Relaxed structures from a DFT study of S on O's site near the interface of amorphous HfO2 on monolayer MoS2

They can include metastable forms and reference structures, such as a clean host or a free molecule. Learned potentials proposed many of the starting structures, and made any amorphous part.

A periodic cell (H16Hf92Mo32O191S65, charge +5, net moment 1 μB), relaxed in HSE06+D3(BJ):
396
Lattice="12.6898 10.9897 0 -12.6898 10.9897 0 0 0 19.6023" pbc="T T T"
S 1.177 1.398 1.538
S -3.561 4.14 1.528
S -0.401 4.136 1.521
S 2.738 4.145 1.523
S -5.169 6.905 1.502
S -1.988 6.892 1.489
S 1.177 6.904 1.488
S 4.325 6.921 1.502
S 7.536 6.909 1.489
S -9.912 9.656 1.505
S -6.756 9.66 1.534
S -3.58 9.682 1.533
S -0.395 9.676 1.486
S 2.771 9.675 1.496
S 5.931 9.671 1.519
S 9.121 9.674 1.506
S -8.346 12.392 1.51
S -5.158 12.4 1.511
S 1.181 12.403 1.528
S 4.34 12.406 1.515
S 7.521 12.402 1.501
S -6.753 15.136 1.491
S -3.556 15.135 1.533
S -0.399 15.135 1.53
S 2.757 15.135 1.538
S 5.933 15.137 1.514
S -1.981 17.878 1.499
S 1.187 17.882 1.504
S 4.337 17.9 1.53
S -0.386 20.656 1.495
S -1.979 12.418 1.558
S 10.721 12.404 1.555
Mo -6.751 5.987 3.043
Mo -3.585 5.988 3.034
Mo -0.399 5.985 3.032
Mo 2.758 5.99 3.037
Mo 5.932 6 3.009
Mo -5.174 8.729 3.044
Mo -1.974 8.732 3.014
Mo 1.186 8.737 3.019
Mo 4.347 8.748 3.039
Mo 7.517 8.736 3.024
Mo 5.933 11.49 3.049
Mo 9.099 11.486 3.045
Mo -8.346 14.236 3.032
Mo -5.167 14.235 3.044
Mo 7.524 14.23 3.044
Mo -3.581 16.981 3.041
Mo -0.397 16.976 3.049
Mo -1.973 19.719 3.017
Mo 1.191 19.716 3.031
Mo -0.392 0.475 3.081
Mo -1.984 3.25 3.081
Mo 1.176 3.23 3.077
Mo -8.337 8.739 3.059
Mo -9.927 11.476 3.058
Mo -6.746 11.488 3.055
Mo -3.582 11.498 3.068
Mo -0.394 11.479 3.066
Mo 2.764 11.488 3.06
Mo -1.981 14.245 3.091
Mo 1.181 14.225 3.079
Mo 4.353 14.228 3.06
Mo 2.766 16.972 3.057
S -1.998 6.897 4.548
S -3.573 9.623 4.542
S -0.387 9.627 4.543
S 9.114 9.622 4.533
S -6.764 15.182 4.535
S 1.191 1.393 4.617
S -3.591 4.17 4.594
S -0.398 4.18 4.6
S 2.772 4.169 4.589
S -5.165 6.904 4.574
S 1.185 6.911 4.567
S 4.355 6.909 4.562
S 7.51 6.912 4.559
S -9.926 9.638 4.588
S 2.762 9.643 4.579
S -6.745 9.651 4.599
S 5.941 9.65 4.581
S -8.339 12.406 4.57
S -5.172 12.412 4.595
S -1.993 12.396 4.621
S 1.182 12.386 4.605
S 4.355 12.397 4.596
S 7.513 12.403 4.586
S 10.669 12.381 4.591
S 2.78 15.147 4.607
S -3.594 15.164 4.6
S -0.391 15.171 4.611
S 5.944 15.151 4.583
S -1.996 17.9 4.565
S 1.191 17.894 4.584
S 4.36 17.889 4.586
S -0.387 20.598 4.559
H -1.396 8.094 6.525
H -3.657 10.136 6.632
H 8.873 9.985 6.716
H -1.349 18.389 6.881
H -3.868 3.418 7.146
O -0.565 10.791 7.139
O -0.709 2.389 7.183
O -0.696 7.904 7.155
O 11.749 10.579 7.204
S -7.863 13.949 7.211
H -3.391 14.443 7.185
H 5.679 6.39 7.302
O 2.55 13.014 7.259
O -6.384 14.213 7.304
O -3.328 10.659 7.369
O 9.015 10.688 7.357
Hf 10.57 12.082 7.394
O -0.555 13.621 7.409
H 6.374 16.36 7.394
O -0.525 18.532 7.356
O -5.834 6.196 7.544
Hf -1.819 12.178 7.482
O 6.506 6.183 7.742
O 1.688 15.787 7.676
O 3.663 17.708 7.726
O 2.296 2.725 7.82
O 3.388 6.431 7.779
O 4.334 9.742 7.833
O 0.965 5.022 7.929
O -10.896 9.942 7.885
O -8.049 12.607 7.875
O 8.787 13.811 7.908
O 5.366 14.887 7.877
O 1.954 9.802 7.957
O -8.414 10.06 8.014
O -3.403 13.872 7.97
Hf 3.145 11.494 8.318
O 5.224 12.047 8.28
O -1.615 16.138 8.253
Hf -0.45 6.299 8.409
O -4.943 8.771 8.437
Hf -10.022 11.709 8.377
Hf 1.131 13.866 8.38
Hf 3.656 15.797 8.355
Hf -0.136 20.294 8.405
O -1.461 4.565 8.508
Hf 2.864 4.649 8.519
Hf 0.035 9.513 8.466
Hf 3.177 8.204 8.583
Hf -9.515 8.376 8.56
O 7.548 8.938 8.579
Hf 6.585 13.532 8.641
Hf 0.179 16.864 8.572
Hf 0.238 3.13 8.698
Hf -6.615 9.865 8.8
O 1.052 7.644 8.946
Hf 5.973 10.157 8.906
Hf -5.303 13.492 8.95
O -5.284 11.475 8.999
O 1.294 18.634 9.029
O 0.855 1.24 9.328
O -3.279 6.323 9.324
Hf -5.321 6.813 9.291
Hf 7.212 7.004 9.343
O 7.526 11.624 9.314
O 1.119 12.069 9.314
Hf -3.468 9.889 9.359
Hf 9.085 10.078 9.445
O -2.093 11.546 9.39
O 10.431 11.794 9.364
O -3.526 17.541 9.449
O -7.212 8.007 9.484
O -1.855 8.689 9.467
O -1.947 19.909 9.469
O 5.255 8.053 9.581
O 2.989 14.251 9.632
Hf -2.882 15.566 9.602
Hf -3.071 4.282 9.725
O -5.118 4.561 9.67
O -4.978 15.42 9.671
O 0.488 15.253 9.868
O 1.752 3.822 10.069
O 3.843 5.188 10.261
O 3.259 11.091 10.327
O -9.58 11.4 10.275
O 3.814 16.535 10.251
O 0.49 20.789 10.34
O -0.44 6.345 10.444
O -6.667 13.504 10.417
O 0.494 9.723 10.451
O 6.125 13.557 10.547
O -0.4 17.603 10.453
O -1.057 3.12 10.589
O 2.929 8.031 10.62
O -9.518 8.432 10.63
O -6.926 10.487 10.631
O -4.195 13.298 10.733
O -1.656 14.189 10.666
O -4.168 8.359 10.842
O 5.881 10.539 10.85
O 8.491 8.586 10.929
Hf -2.445 7.238 11.037
O 8.817 13.728 10.955
Hf -2.399 18.42 11.002
O 6.446 6.16 11.115
O -6.154 6.246 11.183
Hf 4.554 6.912 11.241
Hf 0.847 7.9 11.169
O -3.893 10.795 11.21
Hf 1.269 11.513 11.23
Hf -11.538 11.58 11.24
Hf -2.337 12.456 11.243
Hf 0.889 19.034 11.184
Hf -8.006 7.065 11.259
Hf 10.445 12.531 11.327
O 9 10.984 11.354
O -2.318 16.419 11.38
O -2.414 5.202 11.467
Hf -5.702 11.922 11.497
Hf 7.19 12.026 11.453
Hf 3.083 14.968 11.536
Hf -5.884 15.105 11.618
Hf 6.904 15.178 11.668
Hf -0.404 15.687 11.681
Hf 2.933 3.987 11.757
Hf -8.636 10.27 11.783
Hf -0.492 4.694 11.997
Hf 4.141 10.257 11.952
O 1.601 16.333 11.971
O 1.449 5.367 12.111
O -1.011 8.142 12.127
O -0.584 11.748 12.147
O 1.911 13.27 12.129
O -0.959 19.312 12.167
O -0.591 0.721 12.262
O 1.899 2.246 12.279
O 5.002 15.144 12.383
O 5.097 8.516 12.477
O -7.497 8.687 12.487
O 2.18 10.218 12.506
O -10.556 10.298 12.468
O -7.744 15.04 12.453
Hf -4.356 9.243 12.753
Hf 8.338 9.286 12.847
O -7.804 11.712 12.781
O -3.338 7.356 13.046
O 1.529 7.849 13.028
O 4.667 11.715 13.044
O -5.694 13.381 12.988
O 7.041 13.407 13.032
O -4.433 15.623 12.973
O -3.312 18.391 13.022
O 1.646 18.887 12.978
O -4.417 4.681 13.113
O 3.747 6.387 13.066
O 3.859 17.525 13.074
O -5.446 10.82 13.233
O 7.194 10.861 13.201
O -2.86 12.65 13.189
O 9.914 12.722 13.292
O -0.298 14.548 13.361
O -0.357 3.482 13.533
O -2.657 9.805 13.469
O 10.032 9.825 13.583
O -0.423 17.121 13.558
O -0.531 6.058 13.698
O 2.885 15.015 13.727
O 2.795 4.035 13.848
Hf 1.899 17.067 13.965
Hf 1.827 6.092 14.094
Hf -1.597 7.971 14.118
Hf -1.449 11.382 14.101
Hf -1.531 18.908 14.141
O 6.067 5.903 14.165
O -6.595 5.958 14.228
Hf 11.219 11.335 14.21
Hf 1.413 13.588 14.16
Hf 1.378 2.533 14.308
Hf 5.011 7.646 14.339
Hf -7.615 7.748 14.327
O 7.193 8.274 14.348
Hf -4.069 13.994 14.265
O -5.454 8.302 14.383
Hf 1.647 9.454 14.392
Hf 8.64 14.011 14.356
Hf -4.583 17.254 14.37
Hf 1.684 20.438 14.386
Hf 4.705 4.44 14.537
Hf -4.574 6.29 14.48
O -0.385 9.629 14.47
Hf -6.695 11.877 14.479
Hf 6.007 11.893 14.505
Hf 4.735 15.457 14.518
O -0.351 20.582 14.583
O -10.876 11.51 14.738
O 1.773 11.52 14.669
O 3.59 9.048 14.841
O -9.059 9.131 14.84
Hf -1.039 15.77 15.101
O -2.659 17.097 15.109
O -2.614 6.196 15.23
O -7.883 13.418 15.167
O 4.878 13.481 15.186
O -0.176 12.753 15.32
O 1.018 15.575 15.298
O 1.469 18.534 15.327
O 0.979 4.57 15.445
Hf -1.086 4.775 15.379
O 1.255 7.548 15.393
O -2.413 14.245 15.386
O -0.175 1.675 15.458
O 3.545 5.971 15.461
O -5.111 12.773 15.51
O -4.85 15.491 15.466
O 3.538 16.876 15.451
O -2.426 3.24 15.565
O -4.806 4.536 15.571
O 7.607 12.779 15.576
O -6.935 10.321 15.659
O 5.748 10.312 15.671
O -2.44 11.542 15.764
O -2.619 8.707 15.87
O 9.971 8.682 15.887
O 10.234 11.502 15.873
O 2.318 13.581 16.114
O 2.294 2.561 16.207
O -0.67 17.686 16.174
O 5.301 7.805 16.347
O 7.902 6.906 16.428
O -7.397 7.826 16.35
O -4.785 6.963 16.525
O -0.65 6.451 16.635
Hf -5.578 8.912 16.599
Hf 7.114 8.875 16.586
O 1.692 9.675 16.63
O -7.37 15.484 16.587
O 5.342 15.508 16.625
O -10.998 9.639 16.654
Hf 1.334 11.714 16.714
Hf 3.95 9.517 16.842
Hf -11.372 11.653 16.808
Hf -8.744 9.49 16.868
Hf -1.403 13.11 17
O -4.537 10.531 17.095
Hf 4.28 13.438 17.135
O -0.815 15.147 17.094
Hf -2.475 18.059 17.089
Hf -1.404 2.02 17.152
Hf -2.455 7.148 17.195
O 8.113 10.507 17.164
Hf -8.411 13.386 17.154
Hf 0.859 18.721 17.201
O -0.794 4.004 17.297
Hf 0.882 7.733 17.316
Hf -2.355 10.223 17.331
O 3.384 11.518 17.307
Hf 1.272 14.993 17.273
Hf -5.433 16.047 17.304
Hf 1.285 3.952 17.414
Hf -5.427 5.072 17.391
Hf 10.276 10.139 17.398
O -0.559 11.145 17.378
O -9.308 11.486 17.363
Hf 3.857 6.001 17.483
O 12.104 11.048 17.499
Hf -4.881 12.529 17.499
Hf 3.854 16.988 17.453
Hf 7.791 12.525 17.566
O 3.107 7.923 17.792
O 1.636 16.935 17.798
O 3.122 18.893 17.809
O 1.729 5.914 17.885
O -0.991 8.512 17.944
O -6.819 12.523 17.929
O 5.845 12.554 17.941
O 0.555 13.24 17.972
O 3.278 15.014 18.032
O -1.048 19.35 17.953
O 0.614 2.147 18.101
O 3.33 3.983 18.068
O 5.701 9.409 18.128
O -6.977 9.468 18.133
O -2.88 12.267 18.145
O -4.808 14.412 18.095
O 8.983 8.464 18.226
O 7.873 14.413 18.17
O -3.5 16.632 18.215
O -3.469 5.663 18.254
O -3.633 8.578 18.269
O 9.775 12.199 18.252
O -6.984 6.097 18.521
O 5.734 6.064 18.498
H -6.814 10.344 18.504
H 5.896 10.249 18.556
H -3.088 4.906 18.705
H -3.147 15.866 18.672
H -6.824 6.834 19.115
H 5.926 6.768 19.122
H 8.849 8.294 19.16
H -3.75 8.553 19.221

A periodic cell (H16Hf92Mo32O191S65, charge +4), relaxed in HSE06+D3(BJ):
396
Lattice="12.6898 10.9897 0 -12.6898 10.9897 0 0 0 19.6023" pbc="T T T"
S 1.179 1.371 1.527
S -3.554 4.115 1.528
S -0.397 4.112 1.518
S 2.743 4.119 1.513
S -5.159 6.873 1.504
S -1.98 6.867 1.494
S 1.182 6.88 1.491
S 4.33 6.895 1.497
S 7.546 6.883 1.479
S -9.904 9.62 1.494
S -6.745 9.621 1.522
S -3.567 9.649 1.535
S -0.385 9.647 1.493
S 2.777 9.647 1.501
S 5.939 9.643 1.52
S 9.13 9.646 1.507
S -8.338 12.36 1.485
S -5.147 12.369 1.494
S 1.191 12.373 1.532
S 4.348 12.377 1.522
S 7.528 12.375 1.504
S -6.744 15.107 1.47
S -3.543 15.108 1.519
S -0.386 15.106 1.528
S 2.766 15.104 1.542
S 5.939 15.109 1.516
S -1.968 17.851 1.493
S 1.197 17.852 1.504
S 4.344 17.865 1.53
S -0.378 20.628 1.492
S -1.967 12.387 1.553
S 10.727 12.376 1.553
Mo -6.742 5.958 3.046
Mo -3.575 5.96 3.038
Mo -0.391 5.957 3.034
Mo 2.767 5.96 3.031
Mo 5.942 5.965 2.993
Mo -5.166 8.7 3.043
Mo -1.964 8.704 3.021
Mo 1.195 8.709 3.027
Mo 4.357 8.718 3.039
Mo 7.526 8.705 3.022
Mo -9.916 11.447 3.037
Mo -6.741 11.457 3.033
Mo 9.109 11.459 3.046
Mo -8.334 14.201 3.013
Mo -5.159 14.206 3.024
Mo 7.532 14.203 3.046
Mo -0.388 16.948 3.046
Mo -3.571 16.952 3.03
Mo -1.963 19.69 3.015
Mo 1.2 19.688 3.027
Mo -0.384 0.447 3.077
Mo -1.977 3.221 3.08
Mo 1.183 3.202 3.067
Mo -8.328 8.709 3.052
Mo -3.575 11.471 3.06
Mo -0.386 11.452 3.069
Mo 2.771 11.458 3.067
Mo 5.942 11.46 3.053
Mo -1.973 14.217 3.082
Mo 1.189 14.196 3.083
Mo 4.361 14.2 3.066
Mo 2.774 16.943 3.06
S 7.518 6.875 4.549
S -3.568 9.601 4.544
S 9.123 9.591 4.531
S -8.33 12.373 4.547
S -6.756 15.142 4.521
S 1.208 1.364 4.607
S -3.581 4.141 4.596
S -0.386 4.148 4.597
S 2.788 4.132 4.577
S -5.157 6.878 4.576
S -1.988 6.87 4.556
S 1.197 6.877 4.569
S 4.371 6.872 4.551
S -9.915 9.616 4.578
S -6.74 9.63 4.589
S -0.379 9.604 4.55
S 2.773 9.612 4.584
S 5.951 9.617 4.582
S -5.173 12.387 4.579
S -1.992 12.371 4.615
S 1.188 12.358 4.609
S 4.364 12.367 4.602
S 7.524 12.375 4.588
S 10.681 12.353 4.591
S -3.591 15.134 4.586
S -0.388 15.143 4.608
S 2.787 15.12 4.611
S 5.954 15.123 4.587
S -1.99 17.869 4.56
S 1.197 17.869 4.585
S 4.368 17.864 4.587
S -0.378 20.572 4.557
H -1.367 8.126 6.553
H -3.693 10.141 6.641
H 8.851 9.982 6.7
H -1.366 18.416 6.891
H -3.841 3.414 7.144
S -7.98 14.031 7.1
O -0.775 2.424 7.21
H 5.738 6.486 7.2
O -0.648 7.928 7.157
O 11.746 10.583 7.193
O -0.599 10.787 7.159
H -3.439 14.435 7.194
O 8.991 10.679 7.347
O 2.519 13.049 7.258
O -6.446 14.23 7.335
O -3.369 10.672 7.373
Hf 10.552 12.073 7.413
O -0.592 13.623 7.402
H 6.341 16.368 7.395
O -0.537 18.544 7.361
O -5.854 6.199 7.536
Hf -1.855 12.177 7.492
O 3.449 6.545 7.642
O 6.492 6.201 7.719
O 1.649 15.794 7.677
O 3.637 17.703 7.724
O 4.326 9.79 7.822
O -8.194 12.614 7.757
O -10.893 9.935 7.896
O 8.804 13.813 7.911
O 5.342 14.899 7.874
O 1.07 5.03 7.981
O 1.958 9.849 7.972
O -8.425 10.05 8.037
O -3.446 13.873 7.985
O 2.259 2.811 8.081
Hf 3.047 4.761 8.328
Hf 3.144 11.548 8.328
O 5.209 12.086 8.28
O -1.646 16.134 8.288
Hf -0.361 6.314 8.386
O -4.965 8.778 8.449
Hf -9.985 11.722 8.395
Hf 1.086 13.876 8.385
Hf 3.624 15.793 8.352
Hf -0.133 20.314 8.41
O -1.442 4.653 8.492
Hf 0.045 9.54 8.499
Hf 3.192 8.261 8.589
Hf -9.528 8.373 8.571
O 7.512 8.934 8.566
Hf 0.147 16.873 8.581
Hf 0.261 3.135 8.706
Hf 6.588 13.576 8.664
Hf -6.63 9.885 8.815
Hf 5.969 10.195 8.887
Hf -5.402 13.535 8.89
O 1.105 7.679 8.954
O -5.331 11.506 9.017
O 1.272 18.636 9.043
O 0.819 1.214 9.319
Hf -5.347 6.816 9.286
Hf 7.174 7.001 9.339
O 7.502 11.642 9.303
O 1.079 12.079 9.317
O -3.339 6.313 9.359
Hf -3.476 9.887 9.367
Hf 9.058 10.052 9.436
O -2.112 11.553 9.397
O 10.391 11.724 9.367
O -7.238 8.009 9.492
O -1.864 8.702 9.459
O -3.563 17.528 9.458
O -1.971 19.89 9.463
O -5.152 4.522 9.65
O 5.21 8.041 9.568
O 2.966 14.242 9.633
Hf -2.932 15.546 9.62
Hf -3.061 4.272 9.711
O -5.038 15.443 9.665
O 0.479 15.26 9.875
O 3.617 5.16 10.188
O 3.789 16.534 10.248
O 3.237 11.12 10.33
O -9.595 11.39 10.29
O -0.449 6.398 10.411
O -6.707 13.512 10.424
O 0.466 20.792 10.352
O -1.301 3.073 10.46
O 1.124 3.806 10.506
O 0.499 9.722 10.485
O -0.42 17.6 10.468
O 2.934 8.088 10.647
O -9.541 8.423 10.643
O 6.06 13.556 10.556
O -6.945 10.487 10.651
O -4.22 13.348 10.741
O -1.662 14.196 10.662
O -4.164 8.376 10.849
O 5.861 10.525 10.831
O 8.457 8.565 10.92
Hf -2.443 7.222 11.038
O 8.725 13.704 10.961
Hf -2.424 18.411 10.995
O 6.364 6.152 11.086
O -6.167 6.238 11.17
Hf 0.857 7.881 11.206
O -3.909 10.817 11.202
Hf 1.238 11.531 11.24
Hf -11.557 11.59 11.232
Hf -2.38 12.477 11.24
Hf 0.872 19.039 11.19
Hf 4.5 6.92 11.274
Hf -8.021 7.061 11.258
O 8.932 10.959 11.346
Hf 10.365 12.509 11.31
O -2.359 5.183 11.439
O -2.345 16.413 11.389
Hf -5.716 11.945 11.467
Hf 7.132 12.035 11.459
Hf 3.064 14.97 11.537
Hf -5.933 15.104 11.604
Hf 6.891 15.172 11.655
Hf -0.424 15.691 11.681
Hf 2.801 4 11.769
Hf -0.38 4.611 11.765
Hf -8.661 10.269 11.799
Hf 4.117 10.27 11.939
O 1.583 16.336 11.979
O 1.483 5.57 12.098
O -1.014 8.147 12.13
O -0.613 11.773 12.15
O 1.883 13.29 12.141
O -0.615 0.773 12.239
O -0.984 19.317 12.162
O 2.016 2.165 12.337
O -7.827 15.119 12.395
O 4.984 15.16 12.383
O 5.091 8.522 12.454
O -7.511 8.683 12.486
O -10.595 10.282 12.465
O 2.182 10.299 12.543
Hf -4.36 9.268 12.747
Hf 8.321 9.303 12.829
O -7.846 11.709 12.797
O -3.337 7.371 13.043
O 4.705 11.738 12.997
O -5.744 13.406 12.984
O 7.015 13.425 13.043
O -4.48 15.649 12.964
O -3.335 18.405 13.019
O 1.624 18.884 12.986
O -4.425 4.702 13.092
O 3.743 6.454 13.121
O 1.534 7.944 13.062
O 3.846 17.528 13.083
O -5.461 10.848 13.217
O 7.186 10.875 13.215
O -2.889 12.675 13.191
O 9.885 12.723 13.286
O -0.255 3.542 13.422
O -0.32 14.565 13.373
O -2.665 9.834 13.461
O 10.02 9.841 13.562
O -0.444 17.136 13.564
O 2.871 15.03 13.735
O 2.734 4.101 13.816
O -0.461 6.142 13.77
Hf 1.884 17.075 13.97
Hf 1.766 6.149 14.108
Hf -1.582 7.982 14.112
Hf -1.472 11.404 14.099
Hf -1.553 18.924 14.128
O 6.045 5.931 14.175
O -6.6 5.975 14.23
Hf 11.206 11.352 14.189
Hf 1.395 13.612 14.174
Hf 1.384 2.535 14.299
Hf 5.006 7.694 14.346
Hf -7.626 7.76 14.325
O 7.175 8.297 14.344
Hf -4.097 14.021 14.25
Hf 8.635 14.036 14.336
O -5.461 8.322 14.375
Hf 1.642 9.51 14.421
Hf -4.603 17.274 14.365
Hf 1.666 20.442 14.387
Hf 4.659 4.493 14.514
Hf -4.576 6.311 14.465
O -0.393 9.666 14.479
Hf -6.718 11.902 14.46
Hf 6 11.922 14.505
Hf 4.723 15.476 14.511
O -0.37 20.595 14.574
O -10.887 11.506 14.749
O 1.779 11.567 14.705
O -9.075 9.138 14.836
O 3.591 9.098 14.854
O -7.913 13.461 15.132
Hf -1.061 15.789 15.104
O -2.677 17.122 15.105
O -2.618 6.228 15.225
O 4.853 13.498 15.184
Hf -1.075 4.824 15.341
O -0.19 12.777 15.333
O 0.998 15.595 15.306
O 1.451 18.544 15.336
O -0.189 1.704 15.418
O 1.266 7.609 15.429
O -2.439 14.268 15.382
O -2.407 3.275 15.502
O 0.972 4.591 15.46
O 3.508 5.974 15.488
O -5.131 12.801 15.498
O -4.857 15.517 15.464
O 3.527 16.891 15.457
O -4.8 4.559 15.562
O -6.948 10.341 15.646
O 7.599 12.812 15.573
O 5.745 10.343 15.678
O -2.454 11.568 15.769
O -2.623 8.736 15.871
O 9.947 8.709 15.878
O 10.221 11.528 15.851
O 2.305 13.617 16.136
O 2.283 2.582 16.201
O -0.69 17.701 16.188
O -7.404 7.846 16.349
O 7.885 6.931 16.425
O 5.292 7.838 16.356
O -4.793 6.986 16.514
O -0.655 6.481 16.643
Hf -5.588 8.936 16.585
Hf 7.107 8.904 16.587
O -7.388 15.5 16.576
O 5.338 15.523 16.623
O -11.012 9.652 16.663
O 1.689 9.717 16.667
Hf 1.325 11.752 16.743
Hf -11.378 11.67 16.801
Hf -8.754 9.511 16.861
Hf 3.941 9.546 16.861
Hf -1.422 13.134 17.003
Hf -1.413 2.053 17.116
O -4.551 10.556 17.09
Hf -8.423 13.424 17.128
Hf 4.272 13.472 17.14
O -0.834 15.167 17.098
Hf -2.5 18.085 17.083
Hf -2.463 7.173 17.188
O 8.105 10.54 17.165
Hf 0.838 18.741 17.204
O -0.817 4.032 17.278
Hf 0.871 7.763 17.339
Hf -2.368 10.245 17.33
O 3.38 11.554 17.328
Hf 1.254 15.023 17.285
Hf -5.453 16.068 17.295
Hf 1.262 3.98 17.41
Hf -5.431 5.098 17.377
Hf 10.265 10.169 17.38
O -0.576 11.176 17.394
O -9.318 11.507 17.351
Hf 3.836 6.017 17.491
O 12.092 11.073 17.47
Hf -4.896 12.555 17.483
Hf 3.848 17.013 17.454
Hf 7.784 12.556 17.559
O 3.1 7.946 17.808
O 1.619 16.963 17.81
O 3.119 18.914 17.812
O 1.71 5.937 17.907
O -6.837 12.547 17.905
O 5.839 12.588 17.946
O -1.074 19.383 17.946
O -1.008 8.541 17.955
O 0.539 13.274 17.994
O 3.27 15.048 18.041
O 0.591 2.17 18.08
O 3.312 4.002 18.065
O 5.698 9.449 18.136
O -6.988 9.502 18.122
O -2.902 12.298 18.146
O -4.83 14.436 18.093
O 8.957 8.492 18.216
O 9.773 12.239 18.231
O 7.873 14.443 18.165
O -3.518 16.656 18.211
O -3.479 5.691 18.253
O -3.652 8.599 18.261
O -6.985 6.12 18.516
O 5.722 6.083 18.494
H 5.894 10.299 18.546
H -6.826 10.387 18.476
H -3.095 4.923 18.683
H -3.166 15.887 18.664
H 5.917 6.798 19.105
H -6.821 6.862 19.102
H 8.824 8.332 19.152
H -3.767 8.578 19.213
